Simulation summary

Task: estimate the GGA-PBEsol result for the Sb_P^{0} defect (site 5 of 5) in In4Al4P5Sb3 [Pm] (relative to the pure elements, supercell of 64 atoms).
Answer: E_f 0.73 eV

Q: What does GGA-PBEsol give for Sb substituting for Se in a sheet of NbWS3Se (1 in 6) (remark: doubtful)?
A: The vacuum work function is 5.81 eV.

Task: estimate the MS-PBEl result for P substituting for O (6-fold site) in Ca6TaO8 [I4/mmm] (1 in 16).
Answer: density of states within about 0.4 eV of the Fermi energy 0.280 states/eV per atom

Q: What does PBE0@PBE give for the (100) facet of K2HOBr [P21/m] (19.0 Å thick layer)?
A: The theoretical direct gap Eg,dir is 5.705 eV.